First-principles data

## C10H10ClCrNO3 (P-1)
r2SCAN+rVV10 results
N 2p electron count per atom (filled states): 3.4
N 2p-band center vs. VBM (occupied states): -6.39 eV
H 1s electron count per atom (filled states): 0.7
H 1s-band center vs. VBM (occupied states): -5.29 eV
Cr 3d electron count per atom (filled states): 4.0
Cr 3d-band center vs. VBM (occupied states): -3.93 eV

## Ba2TaO3N (Immm)
r²SCAN results
N 2p electron count per atom (filled states): 4.4
N 2p-band center vs. VBM (occupied states): -1.65 eV

## C12H16Br2CuN2O3 (P-1)
r2SCAN+rVV10 results
N 2p electron count per atom (filled states): 3.6
N 2p-band center vs. VBM (occupied states): -5.42 eV
H 1s electron count per atom (filled states): 0.6
H 1s-band center vs. VBM (occupied states): -6.20 eV
Cu 3d electron count per atom (filled states): 9.3
Cu 3d-band center vs. VBM (occupied states): -2.10 eV

## Ba8In2Ga (C2/m)
r²SCAN results
Ga 4s electron count per atom (filled states): 1.7
occupied Ga 4s band center relative to the Fermi level: -5.40 eV
Ga 4p electron count per atom (filled states): 3.4
occupied Ga 4p band center relative to the Fermi level: -0.83 eV

## Sc5AlSb2 (I4/mcm)
r²SCAN results
Sc 3d electron count per atom (filled states): 1.9
occupied Sc 3d band center relative to the Fermi level: -1.57 eV
Al 3p electron count per atom (filled states): 2.7
occupied Al 3p band center relative to the Fermi level: -2.05 eV
Sb 5s electron count per atom (filled states): 1.5
occupied Sb 5s band center relative to the Fermi level: -10.15 eV

## Na2SrUS4 (I-4m2)
r²SCAN results
U 6d electron count per atom (filled states): 2.3
U 5f electron count per atom (filled states): 2.9
U 5f-band center vs. VBM (occupied states): -1.01 eV
S 3p electron count per atom (filled states): 4.9
S 3p-band center vs. VBM (occupied states): -2.72 eV

## CsMn3O6 (C2/m)
r2SCAN+U results
Cs 5p electron count per atom (filled states): 6.0
Cs 5p-band center vs. VBM (occupied states): -7.99 eV
Mn 3d electron count per atom (filled states): 4.8
Mn 3d-band center vs. VBM (occupied states): -4.66 eV
O 2p electron count per atom (filled states): 5.0
O 2p-band center vs. VBM (occupied states): -3.98 eV

## La6Ag2C (P21/c)
r²SCAN results
La 5d electron count per atom (filled states): 2.2
occupied La 5d band center relative to the Fermi level: -1.27 eV
La 4f electron count per atom (filled states): 0.1
occupied La 4f band center relative to the Fermi level: -1.30 eV
Ag 4d electron count per atom (filled states): 9.7
occupied Ag 4d band center relative to the Fermi level: -5.16 eV

## PaPt5 (F-43m)
r²SCAN results
Pa 6d electron count per atom (filled states): 3.2
occupied Pa 6d band center relative to the Fermi level: -3.45 eV
Pa 5f electron count per atom (filled states): 1.6
occupied Pa 5f band center relative to the Fermi level: -1.66 eV
Pt 5d electron count per atom (filled states): 8.8
occupied Pt 5d band center relative to the Fermi level: -3.28 eV

## W2Mo13 (P-1)
r²SCAN results
W 5d electron count per atom (filled states): 4.8
occupied W 5d band center relative to the Fermi level: -3.09 eV
Mo 4d electron count per atom (filled states): 5.2
occupied Mo 4d band center relative to the Fermi level: -3.01 eV

## κ-Hf9W4Co
r²SCAN results
Hf 5d electron count per atom (filled states): 3.0
occupied Hf 5d band center relative to the Fermi level: -1.67 eV
W 5d electron count per atom (filled states): 5.1
occupied W 5d band center relative to the Fermi level: -2.09 eV
Co 3d electron count per atom (filled states): 7.9
occupied Co 3d band center relative to the Fermi level: -1.94 eV

## CsCmMo2O8 (Pccm)
r²SCAN results
Mo 4d electron count per atom (filled states): 3.4
Mo 4d-band center vs. VBM (occupied states): -4.23 eV
O 2p electron count per atom (filled states): 4.7
O 2p-band center vs. VBM (occupied states): -2.55 eV

## Pd3Au2Ga8 (Cmmm)
r²SCAN results
Pd 4d electron count per atom (filled states): 9.3
occupied Pd 4d band center relative to the Fermi level: -3.87 eV
Au 5d electron count per atom (filled states): 9.5
occupied Au 5d band center relative to the Fermi level: -5.80 eV
Ga 4s electron count per atom (filled states): 1.2
occupied Ga 4s band center relative to the Fermi level: -6.58 eV

## MnIn(BO3)2 (P-1)
r2SCAN+U results
B 2p electron count per atom (filled states): 1.0
B 2p-band center vs. VBM (occupied states): -5.28 eV
O 2p electron count per atom (filled states): 4.9
O 2p-band center vs. VBM (occupied states): -3.68 eV

## Rb2NpI4Cl2 (C2/m)
r2SCAN+U results
Rb 4p electron count per atom (filled states): 6.0
Rb 4p-band center vs. VBM (occupied states): -10.13 eV
Np 6d electron count per atom (filled states): 2.3
Np 5f electron count per atom (filled states): 3.9
Np 5f-band center vs. VBM (occupied states): -1.41 eV
I 5p electron count per atom (filled states): 5.4

## Y4N2Te3 (Pnna)
r2SCAN+rVV10 results
Te 5p electron count per atom (filled states): 4.7
Te 5p-band center vs. VBM (occupied states): -1.99 eV

## AuBi2 (Pa-3)
r2SCAN+rVV10 results
Au 5d electron count per atom (filled states): 9.6
occupied Au 5d band center relative to the Fermi level: -5.07 eV
Bi 6s electron count per atom (filled states): 1.9
occupied Bi 6s band center relative to the Fermi level: -10.95 eV
Bi 6p electron count per atom (filled states): 3.2
occupied Bi 6p band center relative to the Fermi level: -2.91 eV

## Cs2RbGdF6 (P21/c)
r²SCAN results
Cs 5p electron count per atom (filled states): 5.9
Cs 5p-band center vs. VBM (occupied states): -5.32 eV
Rb 4p electron count per atom (filled states): 6.0
Rb 4p-band center vs. VBM (occupied states): -7.31 eV
Gd 5d electron count per atom (filled states): 1.0
Gd 5d-band center vs. VBM (occupied states): -1.91 eV

## Bi3SbTe6 (R-3m)
r2SCAN+rVV10 results
Te 5s electron count per atom (filled states): 1.9
Te 5s-band center vs. VBM (occupied states): -10.96 eV
Te 5p electron count per atom (filled states): 4.3
Te 5p-band center vs. VBM (occupied states): -2.46 eV

## Ni3PtSi4 (Pm)
r²SCAN results
Ni 3d electron count per atom (filled states): 8.9
occupied Ni 3d band center relative to the Fermi level: -3.02 eV
Pt 5d electron count per atom (filled states): 8.9
occupied Pt 5d band center relative to the Fermi level: -5.19 eV
Si 3p electron count per atom (filled states): 2.9
occupied Si 3p band center relative to the Fermi level: -4.86 eV

## BaCe2O4 (Pnma)
r2SCAN+U results
O 2p electron count per atom (filled states): 4.9
O 2p-band center vs. VBM (occupied states): -4.15 eV

## Y4RhGa (C2/c)
r²SCAN results
Y 4d electron count per atom (filled states): 2.0
occupied Y 4d band center relative to the Fermi level: -1.60 eV
Rh 4d electron count per atom (filled states): 8.4
occupied Rh 4d band center relative to the Fermi level: -2.86 eV
Ga 4s electron count per atom (filled states): 1.2
occupied Ga 4s band center relative to the Fermi level: -6.25 eV

## FrPdAtO6 (P312)
r²SCAN results
Pd 4d electron count per atom (filled states): 7.8
Pd 4d-band center vs. VBM (occupied states): -3.58 eV
At 6p electron count per atom (filled states): 1.6
At 6p-band center vs. VBM (occupied states): -5.42 eV
O 2p electron count per atom (filled states): 4.8
O 2p-band center vs. VBM (occupied states): -2.28 eV

## KAs4O6At (P6/mmm)
r2SCAN+rVV10 results
O 2p electron count per atom (filled states): 4.8
O 2p-band center vs. VBM (occupied states): -4.55 eV
At 6p electron count per atom (filled states): 5.4
At 6p-band center vs. VBM (occupied states): -1.51 eV